Calculated properties

Crystal	Symmetry	Theory	Bandgap (r2SCAN, SOC not included) [eV]
Cs₂ScI₅	I4mm, #107	r2SCAN	2.90